DFT results

r2SCAN+SOC gives a (101̄0) slab of BiCa in P6₃/mmc (film thickness 16.8 Å) (remark: doubtful) an electron work function of 2.64 eV.
DFT (PBEsol) predicts that a (101̄0) slab of HfMoSi in P6̄2m (film thickness 6.1 Å) has an electron work function of 4.18 eV.
r2SCAN+SOC gives a (0 0 1) slab of B19 PtV in Pmma (film thickness 19.0 Å) an electron work function of 5.05 eV.
DFT (PBEsol) gives a (1 1 0) slab of HfN₅VZr₃ in I4mm (film thickness 4.5 Å) (remark: not the ground state) an electron work function of 2.78 eV.
DFT (PBEsol) predicts that a (112̄0) slab of NiPd in P3m1 (film thickness 4.0 Å) has an electron work function of 4.77 eV.
DFT (PBEsol) gives a (1 1 0) slab of HfScZn₂ in Fm3̄m (film thickness 6.9 Å) an electron work function of 4.15 eV.
DFT (r2SCAN) gives a (0 0 1) slab of Pt₃Sn₄ in C2/m (film thickness 16.2 Å) an electron work function of 4.53 eV.
DFT (PBEsol) gives a (0 0 1) slab of Ca₄CuIr in C2/c (film thickness 5.3 Å) an electron work function of 2.57 eV.
HSE03 predicts that a (0 1 0) slab of InIr in C2/m (film thickness 8.9 Å) has an electron work function of 4.62 eV.
DFT (PBEsol) gives a (101̄0) slab of Au₃Cu₂Zr₃ in P6̄2m (film thickness 17.8 Å) an electron work function of 4.56 eV.
r2SCAN+SOC predicts that a (1 1 0) slab of CuGa₅Ti₄ in P4/m (film thickness 13.1 Å) has an electron work function of 3.60 eV.
r2SCAN+D3(BJ)-ATM gives a (1 0 0) slab of Nb₃Rh₇ in C2/m (film thickness 20.6 Å) an electron work function of 4.00 eV.
hybrid DFT (HSE06) predicts that a (101) slab of AgCu₃Pd₂ (parent-cubic {310} orientation, with a thickness of about 8 Å) has an electron work function of 4.36 eV.
HSEsol gives a (1 1 1) slab of Ga₂NSc₆ in Fm3̄m (film thickness 20.1 Å) an electron work function of 3.89 eV.
DFT (r2SCAN) gives a (1 1 0) slab of BaSr in I4₁/amd (film thickness 10.1 Å) an electron work function of 2.44 eV.
DFT (PBEsol) gives a (112̄0) slab of Hf₂N₂Zr in R3m (film thickness 9.6 Å) an electron work function of 3.41 eV.
HSEsol predicts that a (1 1 0) slab of AmP in Fm3̄m (film thickness 11.9 Å) has an electron work function of 3.36 eV.
optB88-vdW predicts that a (0001) slab of Al₄Ir₂Mn in R3̄m (film thickness 20.1 Å) has an electron work function of 4.10 eV.
DFT (PBEsol) predicts that a (001) slab of Cr₂Rh₅ (approximately 10 Å in thickness, {11-23}-oriented in the parent hexagonal frame, nickel in place of the outermost rhodium) has an electron work function of 4.53 eV.
hybrid DFT (HSE06) predicts that a (1 1 0) slab of TcV in Pm3̄m (film thickness 4.2 Å) has an electron work function of 4.55 eV.
DFT (r2SCAN) predicts that an isolated sheet of HfS₂Se₂V has an electron work function of 5.99 eV.
N12-SX gives a (1 1 0) slab of AuCaSr₂ in Pnma (film thickness 9.4 Å) an electron work function of 2.44 eV.
PBEsol+SOC gives a (0 1 0) slab of Co₅FeZr₆ in Cmmm (film thickness 6.7 Å) an electron work function of 4.01 eV.
DFT (PBEsol) gives the (110) surface of ZrW2MoN2 in P4mm (8.5 Å film) an electron work function of 3.98 eV.
hybrid DFT (HSE06) gives a (1 0 0) slab of O₄TiV in Pmma (film thickness 7.6 Å) (remark: doubtful: the run may have ended in a false, metastable or unconverged electronic or spin state) an electron work function of 5.55 eV.
DFT (PBEsol) predicts that a (1 1 0) slab of CuPd₃Pt₂ in P4/mmm (film thickness 7.8 Å) has an electron work function of 5.31 eV.
HISS gives a (1 1 0) slab of CuIn₂La in Cmcm (film thickness 8.3 Å) an electron work function of 4.13 eV.
r2SCAN+SOC predicts that the (101) surface of Pt5PdCu4 in P4/mmm (10.8 Å film) has an electron work function of 4.97 eV.
BLYP predicts that a (112̄0) slab of CGaV₂ in R3̄m (film thickness 8.7 Å) has an electron work function of 3.38 eV.
DFT (PBEsol) predicts that a (0 1 0) slab of CuIrMg₃ in Cmcm (film thickness 16.4 Å) has an electron work function of 3.06 eV.
hybrid DFT (HSE06) gives a (0001) slab of FeMn₃ (thickness ≈ 12 Å, indexed as {0001} in the underlying hexagonal cell, Co substituted for the outermost Fe) an electron work function of 4.81 eV.
WC gives the (110) surface of ZnInSn in F-43m (18.6 Å film) an electron work function of 4.15 eV.